Simulation summary

When the (100) face of RuCuAl4 (I422, No. 97) (9.0 Å film) is calculated with DFT (PBE), the work function is 4.29 eV.